Calculated properties

| crystal | space group | system | functional | remark | formation energy per atom [eV per atom] |
|---|---|---|---|---|---|
| monoclinic Ba2Sc2CuAgSe6 | Pm | - | SCAN+rVV10 | doubtful: it includes the strain energy of another functional's geometry | -1.66 |
| cubic cerium tin sulfide CeSn3S8 | Pm-3m | - | r2SCAN meta-GGA | - | -0.38 |
| TiVMn2S8 | P-1 | - | HSE06 hybrid DFT | doubtful: it includes the strain energy of another functional's geometry | -0.88 |
| monoclinic HfSeTe | Cm | two-dimensional structure, 1 monolayer | vdW-DF-cx | doubtful: it includes the strain energy of another functional's geometry | -1.02 |